DFT results

cubic Al$_3$Sc (Pm$\bar{3}$m), $\mathrm{I_{i}}$, I on the Al site with the host atom pushed off it, p(HI) = p(H$_2$) = 1 bar, assuming no compound formation by r²SCAN (remark: not checked against measurements; the small cell strains the interstitial, raising its energy) => log10 of the iodine solubility (atoms per host atom) at 100 °C -81.4, log10 of the iodine solubility (atoms per host atom) at 400 °C -47.2, log10 of the iodine solubility (atoms per host atom) at 800 °C -31.3
cubic TiN (Fm$\bar{3}$m), $\mathrm{I_{i}}$, I on the N site with the host atom pushed off it, p(I2) = 1 bar, assuming no compound formation by r2SCAN+rVV10 on rescaled r2SCAN geometries (remark: not checked against measurements; the small cell strains the interstitial, raising its energy) => log10 of the iodine solubility (atoms per host atom) at 100 °C -206.8, log10 of the iodine solubility (atoms per host atom) at 400 °C -116.7, log10 of the iodine solubility (atoms per host atom) at 800 °C -74.9
cubic W (Im$\bar{3}$m), $\mathrm{I_{i}}$, in equilibrium with HI and H$_2$ at 1 bar each, compound phases excluded by r²SCAN (remark: not checked against measurements; the small cell strains the interstitial, raising its energy) => log10 of the iodine solubility (atoms per host atom) at 100 °C -205.5, log10 of the iodine solubility (atoms per host atom) at 400 °C -116.1, log10 of the iodine solubility (atoms per host atom) at 800 °C -74.6
cubic Rh (Fm$\bar{3}$m), I bound to a monovacancy, exposed to I2 gas at 1 bar, equilibrium vacancy population, compound formation suppressed by r2SCAN+rVV10 on rescaled r2SCAN geometries (remark: not checked against measurements) => log10 of the iodine solubility (atoms per host atom) at 100 °C -35.4, log10 of the iodine solubility (atoms per host atom) at 400 °C -21.7, log10 of the iodine solubility (atoms per host atom) at 800 °C -15.2
CuAl2 (I4/mcm), interstitial I, under 1 bar each of HI and H2, if no compound forms by PBEsol on rescaled r2SCAN geometries (remark: not checked against measurements; the small cell strains the interstitial, raising its energy) => log10 of the iodine solubility (atoms per host atom) at 100 °C -59.4, log10 of the iodine solubility (atoms per host atom) at 400 °C -35.0, log10 of the iodine solubility (atoms per host atom) at 800 °C -23.6